When Cd on Al's site in wurtzite AlN in P63mc (in its lowest form at each charge) is calculated with HSE06 (remark: not checked against measurements), the formation energy change ΔE_form at the VBM for defect charge +1 and a -1.5% hydrostatic change in cell volume is 206 meV, the formation energy change ΔE_form at the VBM for defect charge +1 and a +1.5% hydrostatic change in cell volume is -201 meV, the E_form(ε_biax = -2%) − E_form(ε_biax = 0), (001) plane, q = +1, E_F = E_V is 256 meV, the E_form(ε_biax = +2%) − E_form(ε_biax = 0), (001) plane, q = +1, E_F = E_V is -276 meV, the formation enthalpy change of the defect in charge state +1 with uniaxial loading along [100] to -1% strain, preferred orientation, Fermi energy at the valence-band edge is 6 meV and the formation enthalpy change of the defect in charge state +1 with uniaxial loading along [100] to +1% strain, preferred orientation, Fermi energy at the valence-band edge is -85 meV. When the reaction Hf(NMe2)3* → Hf(NMe2)2* + NMe2* (further dissociation; following Hf(NMe2)4 → Hf(NMe2)3* + NMe2*; the grafted Hf is bonded to one N of the surface) on uncovered TiN(100) surface (1.16 nm² cell) is calculated with RPBE//r2SCAN+rVV10 (remark: not checked against measurements; its electronic state is in doubt; other bonds change too), the ΔE‡_rev is 0.52 eV. We ran vdW-DF2 on H2O on an otherwise clean Ir(111) surface (coverage 0.98 per nm², intact) and found that its d_min(O_ads-Ir_surf) is 2.46 angstrom. When an excess fluorine atom in a-Mo2C (in one cell, at the highest saddle of the easiest endless path, with nearby atoms Mo 2.04, Mo 2.06, Mo 2.24, Mo 2.36, Mo 2.49 Å away, without zero-point energy) is calculated with PBEsol on rescaled r2SCAN geometries (remark: not checked against measurements; a most stable site has a host atom moved to another place, and a lower one may have been missed; an unconverged hop may be higher; for H in metallic glasses such barriers are mostly above the measured ones; a learned potential made the glass), the E_a,diff is 1.78 eV. We ran r2SCAN on InP (F-43m) with 6.25% of the P atoms replaced by Ge (1.2×10²¹ cm⁻³) (periodic array of neutral dopants, at the undoped r2SCAN+rVV10 lattice, no spin-orbit coupling) (remark: not checked against measurements) and found that its root-mean-square matrix element for hole scattering by dopants, multiplied by the cell volume, at wavevector transfer 0.76 Å⁻¹ and 0.25 eV from the band edge is 150 eV Å³. When C migration by the interstitial mechanism in Ni in Fm-3m (ferromagnetic) is calculated with PBEsol + harmonic transition-state theory on rescaled RPBE geometries and vibrations (remark: the same calculation in RPBE missed its lab check on diffusivities), the log₁₀ D (D in m²/s) at 100 °C is -29.5, the log₁₀ D (D in m²/s) at 400 °C is -18.8, the log₁₀ D (D in m²/s) at 800 °C is -13.8, the Arrhenius activation energy E_a of diffusion at 400 °C is 1.79 eV and the log10 of the diffusion pre-exponential factor D_0 (m²/s) at 400 °C is -5.4. We ran ωB97M-V/SMD//B3LYP-D4 on Si–Si bond rupture on H₂O attack in aqueous medium (silicon represented by the cluster Si(OH)3–SiH3) (3 further explicit waters, in pure water, associative path) (remark: this method missed its lab check) and found that its Gibbs free energy barrier at 25 °C (largest rise from the reactants or any preceding minimum) is 97.6 kJ mol⁻¹ and its base-10 logarithm of the per-bond Eyring rate (s⁻¹) in neat water at 25 °C is -4.3. When the first transition state in the aqueous cleavage of the Si-N bond of Si(OPO(OH)2)(OH)2-NHSiH3 (a cluster model of nitride in phosphoric acid) by HF2⁻ (3 further explicit waters, etchant at 1 mol/L, associative path; at this point: Si-F forms and H transfer) is calculated with B3LYP-D4/C-PCM, the silicon–nitrogen separation along the bond to the leaving group is 1.704 angstrom, the abs(ν_imag) is 136 cm^-1, the r(Si–F, forming) is 2.306 angstrom and the ∠(incoming group···central atom–leaving group) is 81 °. We ran transition-state theory on ωB97M-V//PBE0-D3(BJ) on the gas-phase reaction Te(NiPr2)2 → Te(NHiPr)(NiPr2) + propene (remark: not checked against measurements) and found that its log10 of the high-pressure-limit rate constant in s⁻¹ at 200 °C is -16.8, its log10 of the high-pressure-limit rate constant in s⁻¹ at 300 °C is -11.6 and its log10 of the high-pressure-limit rate constant in s⁻¹ at 400 °C is -7.8. When the reaction Ti(CH3CH(CH3)O)4(g) + 2 SiH2Cl2(g) → TiSi2(s) + 4 CH3C(CH3)O(g) + 2 H2(g) + 4 HCl(g) is calculated with ωB97M(2) with measured sublimation enthalpies and rev-vdW-DF2's formation energy of the solid (remark: the same calculation in ωB97M-V missed its lab check), the enthalpy of reaction at 298 K is 7.51 eV. We ran r2SCAN on the complex formed by a substitutional Ga impurity and a substitutional In impurity in diamond cubic Si in Fd-3m, no. 227 (in its lowest form at each charge) (remark: the pair may not be bound) and found that its algebraically smallest eigenvalue of P_ij, the elastic dipole tensor, in the -2 charge state with E_F at the valence-band edge (positive if the crystal expands) is 7.9 eV, its middle principal elastic dipole moment at charge -2, Fermi level at VBM (sign convention: positive expands the crystal) is 8.5 eV and its highest principal component of the elastic dipole tensor, P_max (charge state -2, Fermi level at the valence band maximum, positive for expansion of the host) is 8.5 eV. We ran ωB97M-V/SMD//B3LYP-D4 with no outer waters and a literature proton hydration energy on the acid–base equilibrium [GaCl(H2O)5]²⁺ ⇌ H⁺ + [GaCl(OH)(H2O)4]⁺ in aqueous medium (remark: this method missed its lab check; the method's mean absolute error on like measurements is 4.1 log units) and found that its acid dissociation constant (pKa) at 25 °C is -2.4 and its ΔG°_rxn(25 °C) is -13.9 kJ mol⁻¹. When an isolated pair of neutral Na and S atoms (lowest electronic state found, relative to the separate atoms) is calculated with scalar-relativistic LDA (remark: not checked against measurements), the interaction energy at a separation of 0.4 Å is 843.7 eV, the interaction energy at a separation of 0.45 Å is 645.6 eV, the interaction energy at a separation of 0.5 Å is 497.5 eV, the interaction energy at a separation of 0.6 Å is 280.2 eV, the interaction energy at a separation of 0.7 Å is 161.4 eV and the interaction energy at a separation of 0.8 Å is 97.13 eV. We ran r2SCAN on an O atom (bonded to 2 In and 1 Ga; 3.89 Å from the defect) at interstitial H (charge -1; as a hydroxyl; nearest metals In at 2.5 Å, In at 2.7 Å, Zn at 2.8 Å, Zn at 2.8 Å and In at 2.9 Å) in amorphous 2:1:1 indium-gallium-zinc oxide (remark: such values missed their lab check; a learned potential made the glass; the structure isn't a minimum in HSE06; metals trap two of the electrons, and in HSE06 such forms are almost never as stable as charge +1; includes a lasting rearrangement of the glass) and found that its ¹⁷O quadrupole coupling constant (C_Q) is 5.42 MHz and its quadrupolar asymmetry parameter η_Q is 0.09. We ran PBEsol on ferroelectric orthorhombic (Pca2_1) Hf0.5Zr0.5O2 with 3.12% uncompensated oxygen vacancies (per O site) ((111) film at 0% biaxial strain, one quasi-random Hf16Zr16O62 cell, single domain, axis 1 the long one and 3 along the polarization as counted from fluorite) (remark: not checked against measurements) and found that its out-of-plane d33,f of a substrate-clamped film is -2.48 pm/V. We ran ωB97M-V//ωB97X-D3(BJ) on gaseous AlH2Br (name: bromodihydridoaluminium) (remark: not checked against measurements) and found that its electron affinity (vertical) is 0.10 eV, its EA (adiabatic) is 0.60 eV and its VDE (anion) is 1.49 eV.